Simulation summary

VWSe2Te2 [P-6m2] by PBE -> computed energy band gap 0.00 eV
ordered Ta0.2Nb0.8N [Cm], under biaxial strain of -1.5% in the (001) plane by rev-vdW-DF2 -> computed energy band gap 0.00 eV